{"formula": "the reaction Ni(CH2CHCH2)(Cp)* → Ni(Cp)* + CH2CHCH2* on Al-terminated Ni2Al3(10-11)", "xc": "optB88-vdW//rev-vdW-DF2", "remark": "the same calculation in rev-vdW-DF2 missed its lab check", "activation energy from the adsorbed reactant [eV]": 0.31, "saddle-point energy with respect to the gaseous reactant [eV]": -0.96}
{"formula": "bond-breaking step MoO2I2* → MoOI2* + oxygen adatom on molybdenum (110) with a preadsorbed CO density of 10.7 nm⁻²", "case": "slab area 1.12 × 10⁻¹⁴ cm² per cell", "xc": "rev-vdW-DF2", "remark": "this method missed its lab check on clean surfaces' barriers; the layer rearranges into a higher form than its reference, and a lower one may exist; the saddle has no imaginary mode on a rigid slab", "activation energy from the adsorbed reactant [eV]": 0.77}
{"formula": "decomposition of SiF2CH3* into SiFCH3* and F* over Si/Ti-terminated TiSi2(131) in the C54 phase (lattice constants ordered a < b < c)", "xc": "RPBE//rev-vdW-DF2", "remark": "a reactant or product has no intact minimum; further bonds break past the saddle", "activation energy from the adsorbed reactant [eV]": 0.01}
{"formula": "formation of SiH3SiH2SiH2* and H* from Si3H8* on the Co/Si-terminated CoSi(100) slab with CH2CHCH2 preadsorbed at a surface density of 3.4 nm⁻²", "case": "slab area 1.17 × 10⁻¹⁴ cm² per cell", "xc": "RPBE//rev-vdW-DF2", "remark": "the layer rearranges into a higher form than its reference, and a lower one may exist; it may split as it lands; the reactant is unbound in this method, so this means little; the top lies below the separated reactants or products", "activation energy from the adsorbed reactant [eV]": 0.07}
{"formula": "the reaction Ir(acac)3* → Ir(acac)2* + acac* on Ir(111) precovered with 23.0 B per nm²", "case": "1.61 nm² cell, acac: acetylacetonate", "xc": "RPBE//rev-vdW-DF2", "remark": "the layer has a lower arrangement that the search missed; the search may have missed a lower arrangement of the layer; the path may rise further; only an estimate, as no saddle converged", "activation energy from the adsorbed reactant [eV]": 2.70, "saddle-point energy with respect to the gaseous reactant [eV]": 2.46}
{"formula": "H-transfer step from adsorbed CHCCH(O)CHCCH to the Rh(100) surface, CHCCH(O)CHCCH* → CHCCHCH(O)CC* + H*", "xc": "RPBE//rev-vdW-DF2", "activation energy from the adsorbed reactant [eV]": 0.95}
{"formula": "reaction Ru(Me-amd)2(CO)2* → Ru(CH3NC(CH3)NCH2)(Me-amd)(CO)2* + H* on Ru(0001) precovered with 15.7 Zn per nm²", "case": "1.59 nm² cell, Me-amd: N,N'-dimethylacetamidinate", "xc": "optB88-vdW//rev-vdW-DF2", "remark": "the same calculation in rev-vdW-DF2 missed its lab check on clean surfaces' barriers", "activation energy from the adsorbed reactant [eV]": 1.35, "saddle-point energy with respect to the gaseous reactant [eV]": 0.56}
{"formula": "AlFI2* dissociation to AlFI* + I* on the (110) face of Al-terminated D0₂₃ (ZrAl3-type) ZrAl3", "xc": "r2SCAN+rVV10//rev-vdW-DF2", "remark": "the same calculation in rev-vdW-DF2 missed its lab check", "activation energy from the adsorbed reactant [eV]": 0.10, "saddle-point energy with respect to the gaseous reactant [eV]": -2.68}
{"formula": "H atom transfer from adsorbed CH3N(CH3)CH2CH2NCH3 to the Al-terminated NiAl(100) surface, leaving CH3N(CH3)CH2CH2NCH2*", "xc": "r2SCAN+rVV10//rev-vdW-DF2", "remark": "the same calculation in rev-vdW-DF2 missed its lab check; the barrier may be too low, as DFT didn't follow the whole path", "activation energy from the adsorbed reactant [eV]": 1.03}
{"formula": "SiF3* scission to SiF2* + F* on Si-terminated ZrSi2 (021) (axis convention c < a < b)", "xc": "RPBE//rev-vdW-DF2", "remark": "the barrier may be too low, as DFT didn't follow the whole path", "activation energy from the adsorbed reactant [eV]": 1.08}
{"formula": "SiBrCl* → SiBr* + Cl* on the Sc/Si-terminated ScSi(010) surface (lattice constants c < a < b)", "xc": "r2SCAN+rVV10//rev-vdW-DF2", "remark": "the same calculation in rev-vdW-DF2 missed its lab check; the barrier may be far too high, as the path may not begin at the reactant's lowest pose; the saddle is mainly another motion than the bond's breaking", "activation energy from the adsorbed reactant [eV]": 0.58}
{"formula": "reaction Al(CH3)2Cl* → Al(CH3)Cl* + CH3* on Al-terminated γ-TiAl(110) precovered with 8.8 Cl per nm²", "case": "slab area 1.37 × 10⁻¹⁴ cm² per cell", "xc": "r2SCAN+rVV10//rev-vdW-DF2", "remark": "the same calculation in rev-vdW-DF2 missed its lab check on clean surfaces' barriers; the surface itself rearranges; the layer rearranges into a lower form than its reference; an adsorbed state may be short-lived; the layer has a lower arrangement that the search missed; the barrier may be far too high, as the path may not begin at the reactant's lowest pose; the saddle has no imaginary mode on a rigid slab; counts from the reactant's rearranged layer; the top may be too high, as its layer is in a higher form than the reactant's; the search may have missed a lower arrangement of the layer; may include a further rebuilding of the surface; the layer is metastable; the saddle is mainly another motion than the bond's breaking; the slab's lower magnetic state isn't used", "activation energy from the adsorbed reactant [eV]": 1.54}